Calculated properties

PBEsol+DMFT predicts that tetragonal Rb2MgMnF6 (#123) (+1.5% (001) biaxial strain, out-of-plane dimension fixed) (remark: not the ground state) has a largest local d moment surviving at long times in the paramagnet of 4.922 Bohr magnetons and a largest equal-time local magnetic moment of any d shell of 4.929 Bohr magnetons.
PBEsol+DMFT predicts that tetragonal CrP (#109) (in the unit cell of VP) has a largest local d moment surviving at long times in the paramagnet of 0.609 Bohr magnetons, a largest equal-time local magnetic moment of any d shell of 2.038 Bohr magnetons and a m*/m_band of 1.589.
PBEsol+DMFT predicts that monoclinic FePtNi4 (#12) (+3.6% [001]/[010] shear strain) has a largest local d moment surviving at long times in the paramagnet of 2.588 Bohr magnetons and a largest equal-time local magnetic moment of any d shell of 2.803 Bohr magnetons.
PBEsol+DMFT predicts that rhombohedral BaNbAs2 (#166) has a largest local d moment surviving at long times in the paramagnet of 0.284 Bohr magnetons, a largest equal-time local magnetic moment of any d shell of 1.756 Bohr magnetons and a m*/m_band of 1.186.
PBEsol+DMFT predicts that trigonal Co2NiAg3 (#156) (+2% (0001) biaxial strain) has a largest local d moment surviving at long times in the paramagnet of 1.710 Bohr magnetons and a largest equal-time local magnetic moment of any d shell of 1.894 Bohr magnetons.
PBEsol+DMFT predicts that Nb2Mo3N5 (P-6m2) has a largest local d moment surviving at long times in the paramagnet of 0.107 Bohr magnetons, a largest equal-time local magnetic moment of any d shell of 1.691 Bohr magnetons and a m*/m_band of 1.106.
PBEsol+DMFT gives BaFe4O7 (P63/m) (+0.75% uniaxial strain along [1-100]) (remark: not the ground state) a largest local d moment surviving at long times in the paramagnet of 4.721 Bohr magnetons and a largest equal-time local magnetic moment of any d shell of 4.747 Bohr magnetons.
PBEsol+DMFT predicts that rhombohedral Sr2La2NiW2O12 (#166) (at p = 10 GPa) has a largest local d moment surviving at long times in the paramagnet of 1.795 Bohr magnetons and a largest equal-time local magnetic moment of any d shell of 1.859 Bohr magnetons.
PBEsol+DMFT predicts that RuNi2Pt2Pd (P4/mmm) (+2% biaxial strain in the (001) plane, other dimensions held) has a largest local d moment surviving at long times in the paramagnet of 0.430 Bohr magnetons, a largest equal-time local magnetic moment of any d shell of 1.633 Bohr magnetons and a m*/m_band of 1.931.
PBEsol+DMFT predicts that orthorhombic BaAg2MnS4 (#23) (+0.75% [001]/[100] shear strain) has a largest local d moment surviving at long times in the paramagnet of 3.310 Bohr magnetons and a largest equal-time local magnetic moment of any d shell of 3.534 Bohr magnetons.
PBEsol+DMFT predicts that FeC4O4 (Ibam) has a largest local d moment surviving at long times in the paramagnet of 0.069 Bohr magnetons and a largest equal-time local magnetic moment of any d shell of 1.509 Bohr magnetons.
PBEsol+DMFT gives orthorhombic CoPt2Cu2Al (#42) (at p = 6 GPa) a largest local d moment surviving at long times in the paramagnet of 0.751 Bohr magnetons, a largest equal-time local magnetic moment of any d shell of 1.552 Bohr magnetons and a m*/m_band of 1.672.
PBEsol+DMFT gives tetragonal La2Rh4FeSb3 (#115) a largest local d moment surviving at long times in the paramagnet of 2.714 Bohr magnetons and a largest equal-time local magnetic moment of any d shell of 2.877 Bohr magnetons.
PBEsol+DMFT gives Rb3NbSe3Te (R3m) a largest local d moment surviving at long times in the paramagnet of 0.051 Bohr magnetons and a largest equal-time local magnetic moment of any d shell of 1.671 Bohr magnetons.
PBEsol+DMFT predicts that monoclinic CoAgInSb (#10) has a largest local d moment surviving at long times in the paramagnet of 0.302 Bohr magnetons, a largest equal-time local magnetic moment of any d shell of 1.444 Bohr magnetons and a m*/m_band of 1.439.
PBEsol+DMFT predicts that orthorhombic NiNb2O6 (#65) (remark: not the ground state) has a largest local d moment surviving at long times in the paramagnet of 1.853 Bohr magnetons and a largest equal-time local magnetic moment of any d shell of 1.897 Bohr magnetons.
PBEsol+DMFT gives cubic HfFe2 (#227) a largest local d moment surviving at long times in the paramagnet of 0.755 Bohr magnetons, a largest equal-time local magnetic moment of any d shell of 1.938 Bohr magnetons and a m*/m_band of 1.916.
PBEsol+DMFT gives ε-Ti2N (P42/mnm) a largest local d moment surviving at long times in the paramagnet of 0.105 Bohr magnetons, a largest equal-time local magnetic moment of any d shell of 1.562 Bohr magnetons and a m*/m_band of 1.185.
PBEsol+DMFT predicts that orthorhombic Mo2CAs (#25) has a largest local d moment surviving at long times in the paramagnet of 0.174 Bohr magnetons, a largest equal-time local magnetic moment of any d shell of 1.761 Bohr magnetons and a m*/m_band of 1.133.
PBEsol+DMFT gives orthorhombic Zr4NiPd3P4 (#42) a largest local d moment surviving at long times in the paramagnet of 0.055 Bohr magnetons, a largest equal-time local magnetic moment of any d shell of 1.026 Bohr magnetons and a m*/m_band of 1.057.
PBEsol+DMFT gives tetragonal LuRh2Ni (#123) (in the unit cell of LuPt2Ni) a largest local d moment surviving at long times in the paramagnet of 0.250 Bohr magnetons, a largest equal-time local magnetic moment of any d shell of 1.216 Bohr magnetons and a m*/m_band of 1.458.
PBEsol+DMFT gives rhombohedral NbS2 (#160) a largest local d moment surviving at long times in the paramagnet of 0.245 Bohr magnetons, a largest equal-time local magnetic moment of any d shell of 1.695 Bohr magnetons and a m*/m_band of 1.144.
PBEsol+DMFT gives monoclinic Co2Pd8Ga (#12) a largest local d moment surviving at long times in the paramagnet of 1.883 Bohr magnetons and a largest equal-time local magnetic moment of any d shell of 1.988 Bohr magnetons.
PBEsol+DMFT gives orthorhombic VCrAs2 (#26) a largest local d moment surviving at long times in the paramagnet of 0.700 Bohr magnetons, a largest equal-time local magnetic moment of any d shell of 2.136 Bohr magnetons and a m*/m_band of 1.594.
PBEsol+DMFT predicts that triclinic V3Se4 (#2) (uniaxial strain ε = +2.25% along [100]) has a largest local d moment surviving at long times in the paramagnet of 2.195 Bohr magnetons and a largest equal-time local magnetic moment of any d shell of 2.604 Bohr magnetons.
PBEsol+DMFT predicts that monoclinic Nb3VN5 (#8) has a largest local d moment surviving at long times in the paramagnet of 0.589 Bohr magnetons, a largest equal-time local magnetic moment of any d shell of 1.797 Bohr magnetons and a m*/m_band of 1.549.
PBEsol+DMFT gives ScMnPb (P4/nmm) a largest local d moment surviving at long times in the paramagnet of 3.177 Bohr magnetons and a largest equal-time local magnetic moment of any d shell of 3.408 Bohr magnetons.
PBEsol+DMFT gives orthorhombic Ba4NiBiO8 (#65) a largest local d moment surviving at long times in the paramagnet of 0.566 Bohr magnetons, a largest equal-time local magnetic moment of any d shell of 1.305 Bohr magnetons and a m*/m_band of 2.180.
PBEsol+DMFT predicts that Zr4NiPd3Sn4 (Fmm2) has a largest local d moment surviving at long times in the paramagnet of 0.080 Bohr magnetons, a largest equal-time local magnetic moment of any d shell of 1.027 Bohr magnetons and a m*/m_band of 1.032.
PBEsol+DMFT gives tetragonal Zr4Pd4In2BiSb (#82) (+0.5% (001) biaxial strain) a largest local d moment surviving at long times in the paramagnet of 0.000 Bohr magnetons and a largest equal-time local magnetic moment of any d shell of 0.801 Bohr magnetons.
PBEsol+DMFT predicts that orthorhombic Ta5CoRu5Pt (#44) has a largest local d moment surviving at long times in the paramagnet of 0.302 Bohr magnetons, a largest equal-time local magnetic moment of any d shell of 1.501 Bohr magnetons and a m*/m_band of 1.157.
PBEsol+DMFT gives tetragonal Fe8Ag (#139) a largest local d moment surviving at long times in the paramagnet of 1.931 Bohr magnetons and a largest equal-time local magnetic moment of any d shell of 2.424 Bohr magnetons.